Calculated properties

crystal	symmetry	theory	result
La3Zn11	No. 71	DFT-r2SCAN	interband ε2 (3 eV) 10; interband ε2 (5 eV) 7.6
K3AgH4	Imm2	DFT-r2SCAN	electron density of states mass 1.2 m_e; effective density of conduction states at 300 K 3.3e+19 per cm³; distance to the next conduction band 0.95 eV; hole mass 3.0 m_e; hole density of states mass 6.3 m_e; effective density of valence states at 300 K 4e+20 per cm³